{"formula": "TaVIr2Si2", "sg": "P-4m2", "xc": "DFT (r2SCAN)", "K0 [GPa]": 222}
{"formula": "RuBeGe", "sg": "I4mm", "xc": "DFT (r2SCAN)", "K0 [GPa]": 205}